Simulation summary

Crystal & Space group & Case & Theory & Result \\
\hline
orthorhombic W₅Ir & Cmmm, #65 & - & HSE & formation energy 0.15 eV/atom \\
orthorhombic carbon ditelluride & Cmce, #64 & at 4 GPa & DFT-LDA & density of states within about 0.2 eV of the Fermi level 0.156 states/eV per atom \\